At the r2SCAN ΔSCF on HSE06 geometries level, an added Cl atom (bonded to 2 Al at 2.36 to 2.42 Å with an angle of 109°; 0.3 Å into the amorphous Al2O3 from the interface) at an O vacancy with added 2 Cl (charge 0; 0.4 Å into the amorphous InGaZnO4 from the interface) in a stack of amorphous Al2O3 on amorphous InGaZnO4 (remark: atoms' shifts narrowly missed their lab check; one small model of the interface; includes a wider rearrangement of the stack) shows a core-level Cl 2p3/2 binding energy (on a scale that puts the mean O 1s line of the amorphous Al2O3 at 531 eV, calibrated to one measured line of each element) of 198.87 eV. According to rev-vdW-DF2, the band of the Si-O stretch of O bonded to Hf and Si (mixed with the Hf-O stretch of O bonded to Hf and Si; one mode per cell) at the reacting site before the step O-HfCl3* + tBuOH → O-HfCl2(OtBu)* + HCl (earlier: HfCl4 binds at O-H and loses Cl as HCl) on α-cristobalite SiO2(101) with 4.9 single silanols per nm² (1.6 nm² cell) (remark: not checked against measurements) has an absolute IR intensity A per cell (E-field perpendicular to the surface) of 350 km/mol. According to PBEsol ΔSCF on r2SCAN+rVV10 geometries, an I atom (in I3Si; bonded to Si; one of 3 alike) of reacted SiI4 (split into I3Si (on O) and I (on Hf)) on amorphous HfO2 with 6.7 OH groups/nm² (adsorption density 0.84 nm⁻²) (remark: its lab check passed, but had no case like this; one small patch, and a learned potential made the glass; other products may be lower) has an EB(I 3d5/2) (adsorbate-free surface E_vac = 0, calibrated to one experimental line) of 624.72 eV. At the r2SCAN on HSE06 geometries level, Hg on Si's site in 4H-SiC (P63mc) (4H polytype, charge -1, spin 1/2, on the hexagonal site of Si, about C1 symmetry, nucleus: Si with 4 C at 1.85 to 1.90 Å, 5.01 Å from the atom with the most spin) (remark: rough, as it's sensitive to the k-mesh; the isotropic part lacks core polarization) shows an A_iso(²⁹Si) of 13.3 MHz and an anisotropic part b of the silicon-29 hyperfine interaction (where A∥ = a + 2b) of -1.39 MHz. At the r²SCAN level, V_Si with 3 H atoms added, near the interface of Si3N4 on Si(001) (3.8 Å from interface 1 on the Si side) (remark: one site in one model; the defect moves or rebonds away from this site; includes a wider rearrangement of the stack; not checked against measurements) shows a binding energy relative to 3 atomic H (positive if bound), EF = E_VBM + Eg of Si of 8.66 eV. At the r2SCAN ΔSCF on r2SCAN+rVV10 geometries level, a C atom (bonded to 2 C and F) of intact adsorbed hexafluorobutadiene on ZrO2(-111) (monoclinic, clean surface) (adsorption density 0.75 nm⁻²) (remark: not checked against measurements; at best metastable, as a reacted form is lower) shows a ΔBE(C 1s) vs. gas-phase C4F6 C bonded to 2 C and F of -1.92 eV, an initial-state part of the C 1s shift (relative to C bonded to 2 C and F in gaseous C4F6) of -0.48 eV and a final-state (screening) part of the C 1s shift (relative to C bonded to 2 C and F in gaseous C4F6) of -1.44 eV. According to transition-state theory with Eckart tunneling on ωB97M-V//ωB97X-D3(BJ), the gas-phase protolysis Si(CH3)4 + PH3 → CH3Si(CH3)2PH2 + CH4 (remark: this method missed its lab check on rates) has a log10 of the reaction efficiency k/k_coll at 100 °C in the high-pressure limit of -44.3, a log10 of the reaction efficiency k/k_coll at 200 °C in the high-pressure limit of -35.8, a log10 of the reaction efficiency k/k_coll at 300 °C in the high-pressure limit of -30.2 and a log10 of the reaction efficiency k/k_coll at 400 °C in the high-pressure limit of -26.2. At the harmonic transition-state theory on optB88-vdW//rev-vdW-DF2 level, the reaction Me-amd* + HI* → HMe-amd* + I* on Cu(111) (HMe-amd: N,N'-dimethylacetamidine, Me-amd: N,N'-dimethylacetamidinate) (remark: the same calculation in rev-vdW-DF2 missed its lab check on barriers; no saddle, as the path falls straight to the products) shows a 300 °C forward rate constant per site at unit coverages, log10(k/s⁻¹) of 12.7, a 400 °C forward rate constant per site at unit coverages, log10(k/s⁻¹) of 12.6 and a base-10 logarithm of the per-site reverse rate constant in s⁻¹ at 300 °C and unit coverages of 0.9.